* La₂Ni₆ZnGe [C2/m, no. 12]: r²SCAN calculated bandgap 0.00 eV
* YRhIn [Pnma]: r²SCAN calculated bandgap 0.00 eV
* Ce₂PBr₂ [P3̄m1, no. 164]: HSE06 calculated bandgap 0.00 eV
* W₆Mo₅Mn [P1̄, no. 2]: r²SCAN calculated bandgap 0.00 eV
* NaSr₃OsO₆ [R3̄c, no. 167]: HSE06 calculated bandgap 2.78 eV
* Dy₃Se₄ [I4̄3d, no. 220]: r²SCAN (remark: 4f levels left out) calculated bandgap 0.00 eV
* CsKCdCl4 [P21/m]: HSE06 calculated bandgap 5.27 eV
* ZnSc6S4 [Cmcm]: HSE06 calculated bandgap 0.00 eV
* CsLi₂P [Pmmn, no. 59]: HSE06 calculated bandgap 1.65 eV
* C9H14N4NiS4 [P-1]: HSE06 calculated bandgap 3.28 eV
* Li₂FeGaO₄ [P2/m, no. 10]: r2SCAN+U calculated bandgap 2.10 eV
* Rb2KGdI6 [C2]: HSE06 calculated bandgap 4.19 eV